We ran rev-vdW-DF2 on a neutral vacant arsenic site (site 2 of 2) in TaNb₃As₂P₂ [No. 5] (32-atom cell) and found that its density of states within about 0.4 eV of the Fermi level is 0.398 states/eV per atom.